Computed values

Crystal  Space group  Case  Method  Remark  Result  observed
ordered In0.4Ga0.6N  C2  ε_[010] = -1%, uniaxial  PBEsol  -  directionally averaged hole effective mass (harmonic mean) 0.207 m_e; strain energy per atom 0.558 meV atom⁻¹  -
F6 K1 Sb1  P42/mcm  -  WC  doubtful  directionally averaged hole effective mass (harmonic mean) 7.001 m_e  -
ZrSiC2  P3m1  -  PBEsol  -  directionally averaged hole effective mass (harmonic mean) 1.058 m_e  -
ordered WSe1.5Te0.5  P-6m2  ordering with P3m1 symmetry, 15% of pairs unlike  vdW-DF-C09  -  directionally averaged hole effective mass (harmonic mean) 0.997 m_e  -
α-BeSO4  -  -  LAK  doubtful  directionally averaged hole effective mass (harmonic mean) 4.177 m_e  -
ordered Sn0.25Si0.75O2  P2/m  -  PBEsol  -  directionally averaged hole effective mass (harmonic mean) 1.319 m_e  -
Ag2 O2 Pb1  C2/c  -  PBE  doubtful  directionally averaged hole effective mass (harmonic mean) 1.026 m_e  -
Al1 Ga1 In1 N3  Cm  -  PBE  doubtful  directionally averaged hole effective mass (harmonic mean) 0.480 m_e  -
In2 O3  P3121  under biaxial strain of -0.5% in the (11-20) plane  RPBE  doubtful  directionally averaged hole effective mass (harmonic mean) 2.030 m_e  -
K1 La1 S4 Si1  P21/m  ε = -1.5% along [100], all other strain components zero  BLYP+D3(BJ)  doubtful  directionally averaged hole effective mass (harmonic mean) 0.720 m_e  -
Ge2 In2 O5  P-3m1  -  rVV10  doubtful  directionally averaged hole effective mass (harmonic mean) 1.183 m_e  -
Au3 Sb4 Y3  I-43d  under biaxial strain of -2.4% in the (001) plane  PBEsol  -  directionally averaged hole effective mass (harmonic mean) 0.848 m_e; strain energy per atom 14.14 meV atom⁻¹; mean in-plane stress σ_∥ (positive = tensile) -4.096 GPa  -
ordered Sn2.25Si0.75O4  C222  +3% biaxial strain in (001), no Poisson relaxation  r2SCAN  doubtful  directionally averaged hole effective mass (harmonic mean) 3.299 m_e  -
MgZnO2  Cm  +1.5% uniaxial strain along [100]  GLLB-SC  -  directionally averaged hole effective mass (harmonic mean) 1.232 m_e  -
Al2 Ga1 N3  P3m1  -  LDA  -  directionally averaged hole effective mass (harmonic mean) 0.704 m_e  -
HfTi3O8  Immm  +3.6% biaxial strain in the (001) plane, other dimensions held  r2SCAN  -  directionally averaged hole effective mass (harmonic mean) 2.205 m_e; mean in-plane stress σ_∥ (positive = tensile) 19.83 GPa  -
In1 N3 Y2  P-3m1  -  PW91  doubtful  directionally averaged hole effective mass (harmonic mean) 0.562 m_e  -
BaSrHf2O6  P4/mmm  +2% uniaxial strain along [110], other dimensions held  RPBE  doubtful  directionally averaged hole effective mass (harmonic mean) 1.326 m_e  -
KLiTe  P4/nmm  -1.5% biaxial strain in the (001) plane  WC  doubtful  directionally averaged hole effective mass (harmonic mean) 0.604 m_e  -
I1 In1 Li1 P1  R3m  -  optB88-vdW  doubtful  directionally averaged hole effective mass (harmonic mean) 0.371 m_e  -
ferroelectric LiNbO3  -  external pressure of 3 GPa  LDA  doubtful  directionally averaged hole effective mass (harmonic mean) 1.760 m_e  -
Ba3 O9 Ti2 Zr1  Amm2  under biaxial strain of +2% in the (100) plane  PBE  -  directionally averaged hole effective mass (harmonic mean) 1.465 m_e; strain energy per atom 5.068 meV atom⁻¹; mean in-plane stress σ_∥ (positive = tensile) 2.891 GPa  -
ordered Sn0.25Ge0.25Si0.5O2  P3  external pressure of 8 GPa  PBEsol  doubtful  directionally averaged hole effective mass (harmonic mean) 1.026 m_e  -
SrLaGaO4  I4mm  -  PBEsol  -  directionally averaged hole effective mass (harmonic mean) 2.258 m_e  -
Ge3SiO8  Cmmm  +1% biaxial strain in the (100) plane  AM05  -  directionally averaged hole effective mass (harmonic mean) 1.339 m_e  -
wurtzite CuCl  P63mc  ε_[1-100] = +0.8%, uniaxial  RPBE  -  directionally averaged hole effective mass (harmonic mean) 1.074 m_e; strain energy per atom 0.080 meV atom⁻¹; uniaxial stress σ (positive in tension) 0.233 GPa  unstrained CuCl (F-43m): hole mass = 2 m_e
ordered W0.25Mo0.75S2  Pmm2  under biaxial strain of +2% in the (010) plane  LDA  -  directionally averaged hole effective mass (harmonic mean) 0.667 m_e  -
Al2 Ge1 O7 Si1  Cm  -  r2SCAN  doubtful  directionally averaged hole effective mass (harmonic mean) 1.960 m_e  -
Ba1 F6 Sn1  R-3  under biaxial strain of +1.5% in the (0001) plane  PBE  doubtful: the cell may not be fully relaxed  directionally averaged hole effective mass (harmonic mean) 4.566 m_e; strain energy per atom 2.031 meV atom⁻¹; mean in-plane stress σ_∥ (positive = tensile) 1.117 GPa  -
O9 Pb3 Sn1 Ti2  Pm  +2.25% biaxial strain in (001), no Poisson relaxation  r2SCAN  -  directionally averaged hole effective mass (harmonic mean) 0.694 m_e; strain energy per atom 11.60 meV atom⁻¹; mean in-plane stress σ_∥ (positive = tensile) 6.216 GPa  -
ordered MoS0.75Se0.5Te0.75  Pm  under biaxial strain of +3% in the (001) plane  LDA  -  directionally averaged hole effective mass (harmonic mean) 0.870 m_e  -
ordered Zn2Ge0.5Si0.5O4  I-4  -  mBJ  doubtful  directionally averaged hole effective mass (harmonic mean) 3.382 m_e  -